Computed values

| formula | space group | case | functional | remark | result |
|---|---|---|---|---|---|
| individual molybdenum adatom on a two-monolayer pseudomorphic platinum film on Ru(0001) | - | - | r²SCAN+rVV10 | functionals disagree on its spin; the added element's arrangement is assumed | hcp-site energy referenced to the fcc site 0.043 eV |
| t-ZrO2 (001) slab in vacuum (P42/nmc, 4 cation layers) | - | indexed with a = 3.6 Å, b = 3.6 Å, c = 5.2 Å, coverage of 2 H2O per 26 Å² on each surface | HSE06 on r²SCAN+rVV10 geometries | not checked against measurements | bulk energy of the parent phase with respect to monoclinic P21/c bulk 95.3 meV per cation |
| amorphous mixed oxide of indium, gallium and zinc in the atomic proportions 1:2:1 | - | O atom (bonded to 2 Ga and 1 Zn at 1.83 to 2.02 Å), no defects, quench #2 | r²SCAN with semicore states | such values missed their lab check; a learned potential made the glass | C_Q (e²qQ/h) of ¹⁷O 4.59 MHz |
| diamond cubic silicon | Fd-3m, cubic | Au_Si–C_Si center, +1 charge state, slightly distorted from C3v to Cs | RPBE at r²SCAN's lattice | - | mean C–Si distance over 3 neighbors of the defect C atom in a 64-site cell with one k-point 1.959 Å |
| carbon | Fd-3m, cubic | B_C–Vac_C center, charge 0, spin 1/2, about Cs symmetry, nucleus: C with 3 C at 1.50 to 1.51 Å, 2.67 Å from the atom with the most spin | r²SCAN on HSE06 geometries | may be spin-contaminated; in a test radical the isotropic part was over 25% off the all-electron value | isotropic ¹³C hyperfine coupling constant -58.1 MHz; dipolar part of the ¹³C hyperfine interaction, (A∥ − A_iso)/2 -21.3 MHz |
| reaction C2H5* → C2H4* + H* on Al-terminated θ-CuAl2(001) precovered with 4.1 C2H5 per nm² | - | 1.46 nm² of surface per periodic cell | harmonic transition-state theory on RPBE//rev-vdW-DF2 | the surface itself rearranges | base-10 logarithm of the forward reaction rate constant in s⁻¹ at 200 °C -1.4; base-10 logarithm of the forward reaction rate constant in s⁻¹ at 300 °C 1.2; base-10 logarithm of the forward reaction rate constant in s⁻¹ at 400 °C 2.9; log10 of the backward rate constant in site⁻¹ s⁻¹ at 300 °C and unit coverages 4.1 |
| polar tetragonal (P4mm) PbZr0.5Ti0.5O3(001) slab between the (001) faces of two short-circuited copper electrodes | - | 17 cation planes thick, ending in PbO, ordered alloy, fcc Cu strained to fit the film, single domain | PBEsol with a finer k-mesh on r²SCAN+rVV10 geometries | the same calculation in HSE06 missed its lab check; an interface reacted | electron Schottky barrier height with polarization pointing away from the interface 0.89 eV; EC − EF at the interface that the polarisation points towards 0.77 eV; hole barrier Φh at the interface with negative bound polarization charge 1.49 eV; hole Schottky barrier height with polarization pointing toward the interface 1.62 eV |
| interstitial O in a TiN(001)/a-Al2O3/TiN(001) stack | - | interface #1, 1.9 Å from the electrode's outermost atomic layer, 8.6×10¹³/cm² | PBEsol | one site in one model; the defect moves or rebonds away from this site | Bader electrons gained by the electrode from the defect -1.17; net Bader charge of the O atom -1.52 e |